Simulation summary

WC-type ZrS [P-6m2] (+1% biaxial strain in the (10-10) plane) was studied in DFT-PBEsol, where its minimum optical phonon frequency ω_min at the Γ point (imaginary modes negative) equals 306.6 cm⁻¹.

monoclinic ordered Al0.5Ga0.5Se [Cm] was studied in DFT (LDA), where its mean atomic volume equals 23.7 A^3/atom.

tetragonal MgLi2SnTe4 [I-4] (at 2 GPa) was studied in DFT-HSE06 (remark: without LO-TO splitting), where its ω_max(Γ) equals 362 cm⁻¹.

Within DFT-PBEsol, cubic Ca3AuN [Pm-3m] (uniaxially strained by +1.2% along [001]) is found to have a mean density of states in a window of roughly ±0.2 eV centred on EF of 0.509 states/eV per atom, an E(ε) − E(0) of 1.039 meV atom⁻¹ and a uniaxial normal stress (compression negative) of 1.233 GPa.

As5P3 [P3m1] (+2% uniaxial strain along [11-20]) was studied in rVV10, where its mean density of states in a window of roughly ±0.2 eV centred on EF equals 0.150 states/eV per atom, its E(ε) − E(0) equals 3.025 meV atom⁻¹ and its uniaxial normal stress (compression negative) equals 1.889 GPa.

Within DFT-HSE06, hexagonal K3P [P6_3/mmc] is found to have a mean atomic volume of 35.3 A^3/atom.

Within RS-DDH, tetragonal K2Na2SeTe [P4mm] is found to have a theoretical smallest valence-to-conduction band gap at the same k-point of 3.513 eV.

Within DFT-PBEsol, rhombohedral NaOsO3 [R-3c] is found to have a minimum optical phonon frequency ω_min at the Γ point (imaginary modes negative) of 82.98 cm⁻¹.

Within DFT-HSE06, tetragonal SrAuSn [P4/nmm] (same cell size and shape as SrRhSn) is found to have a theoretical energy gap of 0.00 eV.

Within HISS, tetragonal Co4Ni2AlIn5 [I4/mmm] is found to have a theoretical energy gap of 0.00 eV.

monoclinic Mg4CdZnO6 [C2/m] was studied in optB86b-vdW, where its theoretical smallest valence-to-conduction band gap at the same k-point equals 2.661 eV.

Within DFT (LDA), monoclinic AgBSe2 [Cc] (at 4 GPa) is found to have a theoretical smallest valence-to-conduction band gap at the same k-point of 1.087 eV.